First-principles data

Compound; Space group; Case; Method; Remark; Result
BaTi3O7; P21/m; -; HSE06 hybrid DFT; -; computed band gap 4.0 eV
ordered CuAlTe1.5Se0.5; C2, monoclinic; neutral Cu vacancy, Cu-rich; r2SCAN+rVV10; -; defect formation energy 0.2 eV
GaPaSe4; I41/a, tetragonal; -; r2SCAN meta-GGA; -; net moment 0.0 μB/atom
copper chromate (CuCrO4); P-1, triclinic; -; r2SCAN+U+rVV10; -; energy above competing phases 26 meV/atom
Na4TeO5 (011); P-1, triclinic; -; r2SCAN+rVV10; -; surface energy 0.9 J/m2
MnAl2Ge; Cmcm, orthorhombic; -; r2SCAN meta-GGA; -; "density 5.06 g/cm³; energy above competing phases 103 meV/atom; cohesive energy 3.67 eV/atom; states at Fermi level 0.15 per eV per atom"
TlBa2F7; R-3; -; r2SCAN meta-GGA; -; volume 17 Å³/atom
beryllium polyphosphate (BeP2O6); C2/m, monoclinic; (110) facet; r2SCAN+rVV10; -; ionization energy 8.9 eV
TiIr (010); Cmcm, orthorhombic; -; r2SCAN meta-GGA; -; work function 4.2 eV
Ag2CdSiSe3S; Cm; -; HSE06 hybrid DFT; -; computed least direct gap 1.65 eV
Ti3O3N (110); Pm-3m, cubic; -; r2SCAN+rVV10; -; surface energy 1.9 J/m2
Tc3Ge; C2/m, monoclinic; -; r2SCAN meta-GGA; -; net moment 0.0 μB/atom
TiMo6S14Cl12; R-3m, rhombohedral; -; HSE06 hybrid DFT; -; computed band gap 2.7 eV
NiHf15O32; P1; -; HSE06 hybrid DFT; -; computed band gap 2.4 eV
Cs2Ba14Ti2O17; P4/nmm, tetragonal; -; r2SCAN+rVV10; the magnetic order is undecided; net moment 0.0 μB/atom
PaVO5; Pbcm, orthorhombic; -; r2SCAN meta-GGA; -; "density 6.38 g/cm³; energy above competing phases -32 meV/atom; cohesive energy 6.77 eV/atom"